DFT results

Calculations on polar orthorhombic (Pca21) ZrO2 with Lu on 6.25% of the cation sites and Nb on 6.25% of the cation sites (stress-free, one quasi-random Zr28Lu2Nb2O64 cell, uniform polarization reversal with the polar and spacer layers swapping roles) with r2SCAN+rVV10 yield a mean travel of the anions relative to the cations of 0.574 Å and an effective charge of an anion over its travel of -1.98 e.
Calculations on aqueous [Rh(OH)(H2O)5]²⁺ (octahedral, singlet) with ωB97M-V/SMD//B3LYP-D4 with no outer waters yield an intrinsic atomic orbital charge on Rh of 1.41 e, a mean intrinsic atomic orbital charge per water ligand of 0.22 e, an intrinsic atomic orbital charge on the hydroxide ligand of -0.52 e and an intrinsic atomic orbital charge on the most positive H of 0.452 e.
With r2SCAN meta-GGA, we obtain for a Ga atom (bonded to 4 O; 3.97 Å from the defect) at interstitial H (charge -1; as H on metal; nearest metals Zn at 1.6 Å, Ga at 2.2 Å, Zn at 2.7 Å, Ga at 2.9 Å and In at 3.0 Å) in amorphous mixed oxide of indium, gallium and zinc in the atomic proportions 1:3:2 (remark: such values missed their lab check; a learned potential made the glass; usually not the lowest form at this charge) a quadrupole coupling C_Q of ⁷¹Ga of -20.7 MHz and a field-gradient asymmetry η of 0.53.
Calculations on Mg-substituted wurtzite ZnO (16.7% cation-site substitution) ((0001) film biaxially strained by -2%, one Zn40Mg8O48 SQS, P reversal in 48 f.u., lowest path found, path unconstrained) with r2SCAN meta-GGA (remark: not checked against measurements) yield a switching barrier of 65.2 meV per formula unit.
Calculations on the Be + Zn system (two neutral atoms in free space) (lowest-energy electronic solution found, head-on encounter, energy as E_CM) with scalar-relativistic CCSD(T) (remark: not checked against measurements) yield a distance of closest approach (at 1000 eV) of 0.2983 Å and a distance of closest approach (at 3000 eV) of 0.1813 Å.
Calculations on bcc W bicrystal containing interstitial O at an asymmetric Σ75 boundary, (3 -4 0)∥(2 -11 10), misoriented by 52.2° (ML-potential energy ranking 3 of 117 (1 = lowest energy), solute loading 0.66 atoms per nm²) with r2SCAN meta-GGA yield a shortest O-W distance of 2.03 Å, a Bader charge of the O solute of -1.25 e and a Voronoi volume of the O solute of 13.0 Å³.
With PBEsol on HSE06 geometries, we obtain for a pair made of substitutional Pt and H in an interstitial position in Si-I (charge 0, spin 1/2, about Cs symmetry, nucleus: Si with 3 Si at 2.35 to 2.37 Å and 1 Pt at 2.38 Å, 2.38 Å from the atom with the most spin) (remark: the isotropic part lacks core polarization) an isotropic ²⁹Si hyperfine coupling a of 9.82 MHz and an axial ²⁹Si hyperfine coupling b (A∥ = a + 2b) of -0.63 MHz.
Calculations on the bcc Mo(110) / 6 atomic planes of O-terminated monoclinic MoO2(010) / bcc Mo(110) junction (bottom-up layer order, 12:3:12 surface meshes in the common cell, largest strain 2.8%, in-plane misorientation of close-packed rows 12° between layers 1 and 2 and 12° between layers 2 and 3) with PBEsol + Landauer transport (remark: the same calculation in r2SCAN missed its lab check on sharp joins of pure metals; an idealized interface; a layer is distorted or partly rebuilt; a lower structure may exist) yield a specific resistance of 2.90 fΩ m², a mean electron reflection probability of 77.9 % and a Landauer conductance per area of 0.2685 ×10¹⁵ S/m².
Calculations on an Al atom (bonded to 4 O at 1.74 to 1.79 Å; 4.3 Å into the amorphous Al2O3 from the interface) in a stack of Al2O3/As-terminated GaAs(001) with PBEsol ΔSCF on HSE06 geometries (remark: atoms' shifts narrowly missed their lab check; one small model of the interface; the frozen core made Al's shifts 12% off in test molecules) yield a core-level Al 2p binding-energy shift (relative to the mean line inside the amorphous Al2O3) of -0.59 eV, an initial-state part of the Al 2p shift (relative to the mean line inside the amorphous Al2O3) of -0.54 eV and a final-state (screening) part of the Al 2p shift (relative to the mean line inside the amorphous Al2O3) of -0.05 eV.
Calculations on P on the C site in 4H-SiC (4H polytype, charge +1, on the C site with 4 Si at 1.89 Å, atom: C with 4 Si at 1.86 to 1.90 Å, 3.2 Å from the defect) with r2SCAN meta-GGA yield a Bader charge of C (ground state) of -2.72 e and a change in the Bader charge of C (from the perfect crystal) of 0.01 e.
Calculations on the reaction Ru(C6H6)(chd) → Ru(C6H6)* + chd (Ru(C6H6)(chd) = (benzene)(1,3-cyclohexadiene)ruthenium) at a full inhibitor layer of (dimethylamino)trimethylsilane (bound by SiMe3(NMe2) + H* → SiC3H9* + C2H7N; 2.8 per nm²), less one molecule per cell, on amorphous SiO2 surface with an OH density of 4.1 nm⁻² (cell footprint 1.45 nm²) with ωB97M-V//r2SCAN+rVV10 (remark: not checked against measurements; one patch of a glass that a learned potential made; the slab has a lower form) yield a reaction energy (from the separated reactants to the separated products) of 2.96 eV.
Calculations on antipolar orthorhombic (Pbca) Hf0.5Zr0.5O2 with Sm on 6.25% of the cation sites and compensating vacancies on 1.56% of the O sites (stress-free, one quasi-random Hf15Zr15Sm2O63 cell) with r2SCAN+rVV10 yield an effective coordination number of Sm of 6.4, a mean bond length of Sm of 2.316 Å, an effective coordination number of Hf of 6.8, a mean bond length of Hf of 2.134 Å, an effective coordination number of Zr of 6.7 and a mean bond length of Zr of 2.146 Å.
Calculations on the reaction Ru(cymene)(chd)* → Ru(chd)* + cymene* on Ru(10-15) (chd: 1,3-cyclohexadiene, cymene: p-cymene) with rev-vdW-DF2 (remark: this method puts whole depositions too far uphill) yield a reaction energy (each species adsorbed separately) of -0.59 eV.
With r2SCAN meta-GGA, we obtain for P on the F site in calcium fluoride (CaF2) (space group Fm-3m, #225) a distance from the P atom to its nearest neighbour, F (charge +6) of 1.61 Å, a displacement of the P atom from the lattice site (charge +6) of 0.01 Å, a distance from the P atom to its nearest neighbour, F (charge +4) of 1.66 Å, a displacement of the P atom from the lattice site (charge +4) of 1.96 Å, a distance from the P atom to its nearest neighbour, F (charge +2) of 1.75 Å and a displacement of the P atom from the lattice site (charge +2) of 0.22 Å.
With harmonic transition-state theory on rev-vdW-DF2, we obtain for *Al(CH3)2Cl2 → *Al(CH3)2Cl + *Cl on Al3Ti(110) (Al-terminated) (remark: this method missed its lab check on barriers; the saddle is mainly another motion than the bond's breaking) a log10 of the forward rate constant in s⁻¹ (200 °C) of 7.6, a log10 of the forward rate constant in s⁻¹ (300 °C) of 8.5 and a log10 of the forward rate constant in s⁻¹ (400 °C) of 9.1.
With r2SCAN meta-GGA, we obtain for a Zn atom (bonded to 4 O; 3.27 Å from the defect) at interstitial H (charge +1; as a hydroxyl; nearest metals Zn at 2.5 Å, In at 2.6 Å, Ga at 2.9 Å, Zn at 2.9 Å and Zn at 3.1 Å) in amorphous InGaZnO4 generated with a cooling rate of 3 K/ps (remark: not checked against measurements; a learned potential made the glass; includes a lasting rearrangement of the glass; without the cell's charged background, about 0.2 eV higher per unit of positive charge; with the core hole its sign may differ) an initial-state Zn 1s binding-energy shift (relative to its element's mean in the defect-free film) of 0.22 eV and an initial-state Zn 1s binding-energy shift (relative to the same atom without the defect) of -0.07 eV.
With HSE06 on r2SCAN geometries, we obtain for an In atom (neighbours O at 2.09, 2.09, 2.09, 2.16 and 2.29 Å; nearest metal In at 3.22 Å; 3.16 Å from the defect) at an O vacancy holding one H (charge 0; as H on metal; the missing O was bonded to 1 In and 2 Zn; nearest metals Zn at 1.8 Å, Zn at 2.0 Å, In at 2.1 Å, In at 3.2 Å and Zn at 3.3 Å) in amorphous ternary oxide containing indium and zinc in a mole ratio of 1 to 2 (remark: a learned potential made the glass; it may ionize in a larger cell; this form is never the stable one in HSE06) a net s spin on the atom (in its PAW sphere) of 0.005 electrons, a net p spin on the atom (in its PAW sphere) of 0.003 electrons and a net d spin on the atom (in its PAW sphere) of 0.001 electrons.
With transition-state theory with Eckart tunneling on ωB97M-V//ωB97X-D3(BJ), we obtain for gas-phase CH4 activation by Mo(CO)5 through oxidative addition to yield MoH(CH3)(CO)5 (remark: this method missed its lab check on rates; may be far slower at low pressure) a log10 of the reaction probability per collision (100 °C, high-pressure limit) of -16.6, a log10 of the reaction probability per collision (200 °C, high-pressure limit) of -13.7, a log10 of the reaction probability per collision (300 °C, high-pressure limit) of -11.8 and a log10 of the reaction probability per collision (400 °C, high-pressure limit) of -10.5.
Calculations on Pt on Mo's site in free-standing monolayer 2H-MoSe2 with r2SCAN+rVV10 yield a most stable charge with Fermi level in mid gap of 0.00 e.
With HSE06 (relaxed in HSE06), we obtain for self-trapped holes (a peroxide at charge +2) in amorphous In-Ga-Zn oxide (In:Ga:Zn = 1:4:1) (on atoms within a few Å of an O site at the top of the valence band, originally bonded to Ga at 1.86 Å, Zn at 2.01 Å, Zn at 2.03 Å, Zn at 2.19 Å) (remark: a learned potential made the glass; not checked against measurements, and a related check on crystals missed; one site in one model) a transition level below conduction band (+2/0) of 2.07 eV, a transition level below conduction band (+2/+1) of 1.55 eV, a transition level below conduction band (+1/0) of 2.58 eV, a transition level above valence band (+2/0) of 0.95 eV, a transition level above valence band (+2/+1) of 1.47 eV and a transition level above valence band (+1/0) of 0.43 eV.
Calculations on the gas-phase reaction GeFCl3 → GeFCl2 + Cl with r2SCAN-D4//PBE0-D3(BJ) yield a bond dissociation enthalpy at 298 K of 368.5 kJ/mol.
With r2SCAN meta-GGA, we obtain for Rh on the Si site in zincblende GeSi a distance from the Rh atom to its nearest neighbour, Ge (charge -1) of 2.32 Å and a displacement of the Rh atom from the lattice site (charge -1) of 0.28 Å.
With r2SCAN+rVV10, we obtain for one HF molecule in hydrogenated amorphous silicon carbide (SiC:H) with 42% H (modelled as Si40C44H60) (at one cell's lowest site, centred 2.23 Å from the nearest atom of the undisturbed glass, closest contact H to H 1.45 Å, at rest) (remark: the glass is a bond-switching model) a harmonic wavenumber of the guest with the glass held still (highest mode) of 3470 cm-1, a harmonic wavenumber of the guest with the glass held still (2nd highest mode) of 620 cm-1, a harmonic wavenumber of the guest with the glass held still (3rd highest mode) of 570 cm-1, a harmonic wavenumber of the guest with the glass held still (4th highest mode) of 170 cm-1, a harmonic wavenumber of the guest with the glass held still (5th highest mode) of 90 cm-1 and a harmonic wavenumber of the guest with the glass held still (6th highest mode) of 70 cm-1.
Calculations on the reaction [C2H3O2]* + HfCp2Cl2 → Cl* + [C2H3O2]Hf(C5H5)2Cl* (HfCp2Cl2 = dichlorobis(cyclopentadienyl)hafnium) at a full inhibitor layer of acetic acid (bound by AcOH + OH* → C2H3O2* + H2O; 6.7 per nm²) on amorphous HfO2 surface with an OH density of 6.7 nm⁻² (cell footprint 1.19 nm²) with r2SCAN+rVV10 (remark: not checked against measurements; in the adsorbed product the ligand only bridges to the surface; one patch of a glass that a learned potential made) yield a reaction energy (from the separated reactants to the adsorbed products) of 0.24 eV.